DFT results

a regular Ge-Ge bond near the GeO2/Ge(001) interface with an F atom added (d_int = 1.1 Å (in Ge, from interface #1)) was studied in DFT (r2SCAN) (remark: one site in one model; one charge is only metastable; the same calculation in HSE06 missed its lab check), where its ε(0/-1) − E_VBM, Ge equals -0.11 eV.